Computed values

At the DFT (PBEsol) level, HfZrS4 (P-3m1) shows a conduction-band effective mass of 0.58 m₀.